Calculated properties

## CePdSb in No. 194
r²SCAN results
remark: the magnetic order is undecided
magnetization M: 0.00 Bohr magnetons per atom
measured: CePdSb (hexagonal): saturation moment per atom 0.4 μB (4.2 K, magnetization isotherm)